formula  symmetry  functional  elastic constant C$_{13}$ [GPa]  elastic constant C$_{33}$ [GPa]  elastic constant C$_{44}$ [GPa]  Poisson's ratio (Hill)  polycrystalline longitudinal sound velocity [km/s]  shear sound speed (polycrystalline) [km/s]
CsK$_3$Se$_2$  P-4m2, tetragonal  GGA-PBEsol  10.21  27.96  4.56  0.328  2.949  1.493